MgZnO2 (P3m1); PBE; shear modulus (Hill average): 42.27 GPa; Young's modulus (Hill average): 113.6 GPa; energy relative to the R3m structure: -22.04 meV/atom
FeCoB$_{2}$ (Pmn2$_{1}$, no. 31); MACE-MPA-0 (machine-learned potential); shear modulus (Hill average): 156.3 GPa; Young's modulus (Hill average): 390.8 GPa
Y$_{2}$InGaO$_{6}$ (P$\bar{6}$m2, no. 187); SevenNet-0+D3(BJ) (machine-learned potential); shear modulus (Hill average): 56.34 GPa; Young's modulus (Hill average): 150.8 GPa; elastic constant C11: 224.6 GPa; elastic constant C12: 127.5 GPa; elastic constant C13: 123.4 GPa; elastic constant C33: 207.4 GPa
CsCl-type LiHg (Pm$\bar{3}$m, no. 221); MACE-MPA-0 (machine-learned potential); shear modulus (Hill average): 17.99 GPa; Young's modulus (Hill average): 44.74 GPa; elastic constant C11: 42.01 GPa; elastic constant C12: 22.59 GPa; elastic constant C44: 27.16 GPa; Poisson's ratio (Hill average): 0.243
wurtzite GaAs; LDA; shear modulus (Hill average): 43.77 GPa; Young's modulus (Hill average): 110.1 GPa; energy relative to the zinc blende structure: 11.74 meV/atom; Poisson's ratio (Hill average): 0.258; Vickers hardness (empirical estimate): 6.609 GPa; vs observed: GaAs (F-43m): shear modulus = 48.7 GPa, Young's modulus = 116 GPa; GaAs (phase not stated): Knoop hardness = 7.35 GPa (single crystal, 25 g indentation load); GaAs (sphalerite, F-43m): Poisson's ratio = 0.29
TaNbCN (P3m1, no. 156); PET-MAD-S 1.6 (machine-learned potential); shear modulus (Hill average): 64.89 GPa; Young's modulus (Hill average): 177.4 GPa; elastic constant C11: 292.1 GPa; elastic constant C12: 178.4 GPa; elastic constant C13: 176.4 GPa; elastic constant C33: 362.5 GPa
IrPt$_{2}$NiSi$_{4}$ (Pm, no. 6); SevenNet-0 (machine-learned potential); shear modulus (Hill average): 35.58 GPa; Young's modulus (Hill average): 99.13 GPa
wurtzite AlSb (P6$_{3}$mc, no. 186); PET-OMAD-S (machine-learned potential); shear modulus (Hill average): 26.80 GPa; Young's modulus (Hill average): 68.67 GPa; energy relative to the I-4m2 structure: -159.8 meV/atom; vs observed: AlSb (F-43m): shear modulus = 33 GPa (polycrystal, 298 K), Young's modulus = 83 GPa (polycrystal, 298 K)
BaSeO$_{3}$ (P2$_{1}$/m, no. 11); PET-MAD-S 1.6 (machine-learned potential); shear modulus (Hill average): 26.25 GPa; Young's modulus (Hill average): 66.99 GPa; Poisson's ratio (Hill average): 0.276; longitudinal speed of sound in a polycrystal: 4.106 km/s; transverse speed of sound in a polycrystal: 2.284 km/s; elastic Debye temperature: 292.0 K
AgLiO (P4/mmm, no. 123); SevenNet-0 (machine-learned potential); shear modulus (Hill average): 35.51 GPa; Young's modulus (Hill average): 92.26 GPa; elastic constant C11: 135.6 GPa; elastic constant C12: 37.28 GPa; elastic constant C13: 19.22 GPa; elastic constant C33: 294.8 GPa
TaP (I41md); PBEsol; shear modulus (Hill average): 123.3 GPa; Young's modulus (Hill average): 311.7 GPa; energy relative to the WC type structure: -4.30 meV/atom; Poisson's ratio (Hill average): 0.264; longitudinal speed of sound in a polycrystal: 5.813 km/s; transverse speed of sound in a polycrystal: 3.293 km/s
BeCu$_{3}$O$_{4}$ (Cm, no. 8); MACE-MPA-0 (machine-learned potential); shear modulus (Hill average): 34.96 GPa; Young's modulus (Hill average): 96.81 GPa